Computed values

oxygen vacancy with incorporated nitrogen near the interface between amorphous SiO<sub>2</sub> and the amorphous InGaZnO<sub>4</sub> beneath it, z = 1.3 Å into amorphous InGaZnO<sub>4</sub>, with z = 0 at interface 1 by HISS (remark: one site in one model; not checked against measurements) → N binding energy at fixed charge state q = +1 (free-atom reference, positive = bound) 2.86 eV, N binding energy at fixed charge state q = 0 (free-atom reference, positive = bound) 4.07 eV, N binding energy with E<sub>F</sub> at the conduction band edge of a-InGaZnO<sub>4</sub> (free-atom reference, positive = bound) 4.79 eV
otherwise clean Si(111)-2×2 with adatoms, reaction H* + H* → H2(g) (recombinative desorption) at an adatom and the nearest rest atom (Ge-H and Ge-H), 1.54 nm² cell by rev-vdW-DF2//r²SCAN+rVV10 (remark: not checked against measurements; includes a rearrangement after desorption) → desorption energy of the gaseous product -0.52 eV
Ge dangling bond back-bonded to three Ge atoms near the SiO<sub>2</sub>/Ge(001) interface, 0.7 Å from interface 1 on the Ge side by HSE06 (remark: one site in one model; one charge is only metastable; this method failed its lab check on Si and SiC) → +1/0 CTL with respect to the VBM of Ge -0.43 eV, 0/-1 CTL with respect to the VBM of Ge -0.04 eV
one Cd atom on free-standing pristine monolayer 1T-PtSe2, where it lands, in a periodic sheet of 48 atoms by r²SCAN+rVV10 → HOMO energy relative to the vacuum level on the atom's side -5.25 eV, energy of the lowest unoccupied state referenced to the atom-side vacuum level -4.10 eV
ferroelectric orthorhombic HfO<sub>2</sub>, Si<sub>Hf</sub>-H<sub>i</sub> complex, charge -1, C1 symmetry, local vibrational mode: the highest of 6, mainly a stretch of Si-H by r2SCAN → harmonic wavenumber 2742 cm-1, wavenumber ν̃ in the harmonic approximation for ²H on the defect's H site 1971 cm-1, harmonic LVM frequency ω with ³⁰Si instead of ²⁸Si as the defect Si atom 2739 cm-1
α-cristobalite SiO<sub>2</sub>(101) terminated by 4.9 non-geminal single silanol groups per nm², reaction O-SiMe3* + InMe3 → O-InMe2* + SiMe4 (inhibitor's displacement; following O-H* + SiMe3(NMe2) → O-SiMe3* + HNMe2; the grafted Si is bonded to one O of the surface), in-plane supercell area 1.63 nm² by transition-state theory on HSE06-D3(BJ)//r²SCAN+rVV10 (remark: not checked against measurements) → log10 of the rate constant in s⁻¹ from the adsorbed state at 100 °C -18.3, log10 of the rate constant in s⁻¹ from the adsorbed state at 200 °C -11.8, log10 of the rate constant in s⁻¹ from the adsorbed state at 300 °C -7.5, log10 of the rate constant in s⁻¹ from the adsorbed state at 400 °C -4.5
formation of CH<sub>3</sub>(NH<sub>2</sub>) and Si(OH)(NH<sub>2</sub>)<sub>3</sub> from Si(NH<sub>2</sub>)<sub>3</sub>(NHCH<sub>3</sub>) and H<sub>2</sub>O in aqueous solution, solutes in molecular (undissociated) form, 1 M in pure water, implicit solvation only by ωB97M-V/C-PCM//B3LYP-D4 (remark: checked against only a few measurements) → G(products) − G(reactants) at 25 °C -55.1 kJ/mol
hydrogen at the Σ13 (431) symmetric tilt boundary about the [-111] axis in fcc copper, solute coverage 1.02 atoms/nm² by PBEsol (remark: the same calculation in r2SCAN missed its lab check) → E<sub>seg</sub> at the most stable site (reference: most stable site in bulk Cu, negative = bound) -0.18 eV
H_i defect in amorphous In-Zn oxide, cation ratio In:Zn = 1:1, 162-atom supercell, sample 2, E<sub>F</sub> at the CBM, referenced to ½H<sub>2</sub> by HSE06 (relaxed in HSE06) (remark: a learned potential made the glass; not checked against measurements; the trap may ionise in a larger cell; includes a lasting rearrangement of the glass) → formation energy of a hydroxyl with two nearby trapped electrons at the most stable site in charge state -1 -0.03 eV
hydroxylated α-Al<sub>2</sub>O<sub>3</sub>(0001) (15.3 bridging OH/nm²), band of the bend of OH bonded to two Al (the 2nd highest in wavenumber of 3 such; 2 modes per cell) at the reacting site before the step O-H* + SiMe2(NMe2)2 → O-SiMe2(NMe2)* + HNMe2, 1.4 nm² per periodic cell by PBEsol (remark: such values missed their lab check in r2SCAN+rVV10; less sure, as it couples to atoms that were held) → ω<sub>harm</sub> (intensity-weighted mean) 779 cm-1
amorphous In-Ga-Zn-O (In:Ga:Zn = 2:2:1), Ga atom (bonded to 4 O at 1.84 to 1.88 Å), pristine, quenched model 6 by HSE06 on r²SCAN geometries (remark: such values missed their lab check; a learned potential made the glass) → C_Q(⁷¹Ga) 16.1 MHz
reaction IrCp(CO)2* → Ir(cyclo[CCHCHCHCH])(CO)2* + H* on Ir(211) by harmonic transition-state theory on rev-vdW-DF2 (remark: this method missed its lab check on barriers; it probably has a faster way to split) → log10 of the reverse rate coefficient in s⁻¹ per surface site at 300 °C, for unit coverages of the reacting species 0.5, log₁₀ of the surface reaction probability per collision from the gas phase at 300 °C 0.0
MoCl<sub>4</sub>* → MoCl<sub>3</sub>* + Cl* on Mo(110) precovered with 5.3 H/nm², slab cell with a surface area of 1.12 nm² by r²SCAN+rVV10//rev-vdW-DF2 (remark: the same calculation in rev-vdW-DF2 missed its lab check on clean surfaces' barriers; the barrier may be too low, as DFT didn't follow the whole path) → transition-state level on the energy profile, with the gas-phase reactant as zero -5.57 eV, E<sub>TS</sub>(covered) − E<sub>TS</sub>(clean), both relative to the gas phase 0.16 eV
bare β-Ga2O3(010), ligand transfer O* + NbF5 → O-NbF4* + F*, which hands F to a top Ga atom (originally bonded to 3 O), 1.37 nm² cell by RPBE//r²SCAN+rVV10 (remark: not checked against measurements; a ligand has nearly transferred in the adsorbed state; the surface is metastable, as it has a lower form) → E<sub>ads</sub> before reaction (negative = bound) -1.50 eV
monoclinic ZrO<sub>2</sub>, Li<sub>Zr</sub> center, minimum-energy configuration at every charge state by HSE06 (remark: not checked against measurements) → minimum eigenvalue of the elastic dipole tensor P(q = -1), electron chemical potential at the VBM (positive for a defect that expands the host) -7.0 eV, P<sub>2</sub> (principal elastic dipole components ordered P<sub>1</sub> ≤ P<sub>2</sub> ≤ P<sub>3</sub>, positive = expansive), q = -1, E<sub>F</sub> = E<sub>VBM</sub> -2.8 eV, largest principal value of the elastic dipole tensor in charge state -1 with the Fermi level at the VBM (positive for lattice expansion) 8.5 eV
Ti + V system (two neutral atoms in free space), lowest state found, referenced to the free atoms by scalar-relativistic CCSD(T) (remark: not checked against measurements; less sure, as one determinant describes the pair poorly) → interaction energy at a separation of 1.5 Å 1.198 eV, interaction energy at a separation of 1.6 Å -0.247 eV, interaction energy at a separation of 1.8 Å -1.391 eV